At the r2SCAN+rVV10 level, the reaction PH2* → PH* + H* (decomposition of an adsorbed fragment; the group's H moves to a surface Si atom that is two bonds from its site, and its P atom bonds to a surface Si atom that is bonded to its site) at the two atoms of one dimer (Si-PH2 and Si-H) on otherwise clean Si(001)-2×1 with one P atom substituted at the nearest equivalent top-layer site that is not bonded to the site (2.36 nm² supercell) (remark: a bare dimer is flat rather than buckled in some state; its electronic state is in doubt) shows a H-Si internuclear distance across the new bond in the optimized product structure of 1.49 Å and a P-Si internuclear distance across the new bond in the optimized product structure of 2.27 Å.

According to r2SCAN+rVV10, the reaction SiH2CH3* → SiH(CH3)* + H* (decomposition of an adsorbed fragment; the group's H moves to a surface Si atom that is bonded to its site, and its Si atom bonds to a surface Si atom that is bonded to its site) at neighbouring atoms of two dimers in one row (Si-SiH2CH3 and Si-H) on Si(001) 2×1 surface without co-adsorbates (2.36 nm² supercell) (remark: a bare dimer is flat rather than buckled in some state) has a H-Si internuclear distance across the new bond in the optimized product structure of 1.50 Å and a bond distance of the new Si-Si bond in the product state of 2.35 Å.

At the r2SCAN+rVV10 level, the reaction SiH2* → SiH* + H* (decomposition of an adsorbed fragment; the group's H moves to a surface Si atom that is two bonds from its site) bridging the two atoms of one dimer (Ge and Ge) on otherwise clean Si(001)-2×1 (2.36 nm² cell) (remark: the path was followed in a higher electronic state) shows a H-Si internuclear distance across the new bond in the optimized product structure of 1.49 Å.

At the r2SCAN+rVV10 level, the reaction C2H5* → H* + C2H4(g) (β-hydride elimination; the group's β H atom goes to the Si atom that bore the alkyl) at two neighbouring top atoms (Si-C2H5 and Si-H) on otherwise H-covered 4H-SiC(0001) (0.98 nm² supercell) shows a H-Si internuclear distance across the new bond in the optimized product structure of 1.49 Å.